Relaxed structures from a DFT study of the reaction SiH2Cl2* → SiH2Cl* + Cl* on Si-terminated Mo3Si(110) precovered with 8.9 Cl per nm²

They can include metastable forms and reference structures, such as a clean host or a free molecule. Learned potentials proposed many of the starting structures, and made any amorphous part.

A slab (Cl12Mo48Si24), relaxed in rev-vdW-DF2 with the first 32 atoms held:
84
Lattice="11.9807 0 0 -3.9936 11.2955 0 0 0 22.5" pbc="T T F"
Si 5.99 0 6
Si 9.984 1.412 6
Si 1.997 2.824 6
Si 5.99 4.236 6
Si -1.997 5.648 6
Si 1.997 7.06 6
Si 5.99 8.472 6
Si -1.997 9.884 6
Mo 0.499 0.706 6.865
Mo 3.494 0.706 6.865
Mo -0.499 3.53 6.865
Mo 8.486 3.53 6.865
Mo 4.493 6.354 6.865
Mo 7.488 6.354 6.865
Mo 0.499 9.178 6.865
Mo 3.494 9.178 6.865
Mo 7.987 0.706 7.729
Mo 5.99 2.118 7.729
Mo 3.994 3.53 7.729
Mo 1.997 4.942 7.729
Mo 0 6.354 7.729
Mo -1.997 7.766 7.729
Mo 7.987 9.178 7.729
Mo 5.99 10.589 7.729
Mo 1.498 2.118 8.594
Mo 10.483 2.118 8.594
Mo 6.489 4.942 8.594
Mo 9.485 4.942 8.594
Mo 2.496 7.766 8.594
Mo 5.491 7.766 8.594
Mo -1.498 10.589 8.594
Mo 1.498 10.589 8.594
Si 4 1.431 9.419
Si 8.02 2.805 9.437
Si -0.008 4.253 9.413
Si 3.969 5.657 9.428
Si 7.997 7.052 9.421
Si 0 8.456 9.424
Si 4.018 9.914 9.418
Si 7.977 11.294 9.467
Mo 6.554 0.765 10.308
Mo 5.454 3.484 10.304
Mo 2.531 3.606 10.314
Mo -2.548 9.093 10.334
Mo 1.411 6.279 10.374
Mo -1.423 6.434 10.401
Mo 6.542 9.252 10.357
Mo 9.474 0.616 10.473
Mo 2.006 0.731 11.097
Mo 0.037 2.14 11.112
Mo 10.002 3.571 11.107
Mo 7.963 4.949 11.107
Mo 5.997 6.342 11.1
Mo 4.028 7.789 11.07
Mo 2.021 9.204 11.128
Mo 0.045 10.607 11.085
Mo 4.45 2.062 11.993
Mo 7.484 2.301 12.019
Mo 3.606 5.026 12.014
Mo 8.363 7.672 12.069
Mo 0.328 4.675 12.173
Mo -0.282 7.99 12.183
Mo 4.325 10.339 12.177
Mo 7.613 10.604 12.162
Si 2.09 7.1 12.645
Si -1.855 9.957 12.586
Si 9.883 5.596 12.747
Si 5.947 0.061 12.764
Si 9.909 1.629 12.757
Si 2.061 2.793 12.765
Si 5.91 8.337 12.794
Si 5.916 4.202 12.866
Cl -3.237 9.298 14.175
Cl 11.209 0.775 14.271
Cl 8.477 2.343 14.341
Cl 3.02 6.222 14.357
Cl 0.211 4.609 14.5
Cl -0.21 8.018 14.535
Cl 4.315 10.397 14.504
Cl 5.254 0.107 14.741
Cl 9.207 5.819 14.71
Cl 2.43 2.23 14.761
Cl 6.061 7.779 14.813
Cl 5.973 4.392 14.956
